DFT results

| compound | symmetry | case | method | remark | result |
|---|---|---|---|---|---|
| Hf2SSe3 | P3m1 | - | rev-vdW-DF2 | - | m_h* (harmonic average over directions) 0.251 m0 |
| GaAlN2 | P3m1 | -1% biaxial strain in the (0001) plane | DFT-PBE | - | m_h* (harmonic average over directions) 0.667 m0; E(ε) − E(0) 3.070 meV atom⁻¹; mean biaxial stress (tension positive) -4.381 GPa |
| CdK4P2 | R-3m | -0.8% uniaxial strain parallel to [11-20] | DFT-r2SCAN | doubtful | m_h* (harmonic average over directions) 2.383 m0 |
| GeSnO3 | Amm2 | - | LAK | - | m_h* (harmonic average over directions) 1.473 m0 |
| PbCa2P2 | P-4m2 | - | rSCAN | - | m_h* (harmonic average over directions) 0.400 m0 |
| SnSSe | P-3m1 | - | r2SCAN+rVV10 | - | m_h* (harmonic average over directions) 0.734 m0 |
| MoWO6 | Amm2 | under 6 GPa pressure | DFT-r2SCAN | doubtful | m_h* (harmonic average over directions) 1.558 m0 |
| TiSr2GeO6 | Fm-3m | - | PBEsol+U | doubtful | m_h* (harmonic average over directions) 1.049 m0 |
| aluminum arsenate | P3_121 | lattice fixed to that of AlPO4 | DFT-PBEsol | doubtful | m_h* (harmonic average over directions) 4.015 m0 |
| PbZnNa2O4 | C222_1 | - | DFT-r2SCAN | - | m_h* (harmonic average over directions) 1.210 m0 |
| SnSi3O8 | Cmmm | - | DFT-PBE | - | m_h* (harmonic average over directions) 1.402 m0 |
| PZT 50/50 | P4/mmm | under 3 GPa pressure | DFT (LDA) | - | m_h* (harmonic average over directions) 0.382 m0 |
| ZnGaAlSe4 | I-4 | - | DFT-r2SCAN | - | m_h* (harmonic average over directions) 0.405 m0 |
| Na2Zn2O3 | P21/c | -3.6% biaxial strain in the (100) plane, other dimensions held | mBJ | - | m_h* (harmonic average over directions) 1.302 m0 |
| Sn4SSe3 | Pm | - | rev-vdW-DF2 | doubtful | m_h* (harmonic average over directions) 0.466 m0 |
| CuNaH2S2 | C2 | - | DFT-PBE | - | m_h* (harmonic average over directions) 2.103 m0 |
| Sn2ZrBa3O9 | P4/mmm | - | DFT-r2SCAN | - | m_h* (harmonic average over directions) 1.822 m0 |
| ScGaLi2O4 | C2/m | - | DFT-PBEsol | doubtful | m_h* (harmonic average over directions) 1.729 m0 |
| InScSi2O7 | C2 | - | DFT-PBEsol | - | m_h* (harmonic average over directions) 2.216 m0 |
| MgCdSSe | Pmm2 | - | mBJ | - | m_h* (harmonic average over directions) 0.642 m0 |
| calcium zirconate | Cm | - | vdW-DF2 | doubtful | m_h* (harmonic average over directions) 2.807 m0 |
| zinc-blende SiGe | F-43m | +1.5% biaxial strain parallel to (001) | GFN1-xTB (tight binding) | doubtful: the gap is so narrow that the bands may be inverted | m_h* (harmonic average over directions) 0.203 m0 |
| Mg3Zn2O5 | C2/m | -3% uniaxial strain along [001] | DFT-PBE | doubtful | m_h* (harmonic average over directions) 0.951 m0 |
| Al2Ga2InP5 | R3m | - | RPBE | - | m_h* (harmonic average over directions) 0.332 m0 |
| MgBa2F6 | P-3m1 | - | GLLB-SC | - | m_h* (harmonic average over directions) 2.435 m0 |
| NaSnClBr2 | P4/mmm | - | DFT (LDA) | - | m_h* (harmonic average over directions) 0.052 m0 |
| Pt2Sn2S7Se | Cm | - | PBE+D3(BJ) | - | m_h* (harmonic average over directions) 0.583 m0 |
| yttrium metaborate | Ibam | +1.2% biaxial strain parallel to (100) | DFT-r2SCAN | - | m_h* (harmonic average over directions) 2.184 m0; E(ε) − E(0) 3.565 meV atom⁻¹; mean biaxial stress (tension positive) 4.741 GPa |
| monoclinic silver antimony sulfide | C2/c | [001] axis strained by +1.5%, remaining dimensions unchanged | DFT-PBE | - | m_h* (harmonic average over directions) 0.998 m0; E(ε) − E(0) 0.652 meV atom⁻¹; longitudinal stress in uniaxial tension (+) or compression (−) 0.628 GPa |
| AlGa2SbAs2 | Cm | - | DFT-r2SCAN | - | m_h* (harmonic average over directions) 0.149 m0 |
| SbNb2PO10 | Pm | - | DFT-PBEsol | doubtful | m_h* (harmonic average over directions) 4.828 m0 |
| Cs2ClBr | P4/mmm | +1.5% biaxial strain parallel to (001) | DFT-PBEsol | - | m_h* (harmonic average over directions) 1.028 m0; E(ε) − E(0) 1.847 meV atom⁻¹; mean biaxial stress (tension positive) 0.548 GPa |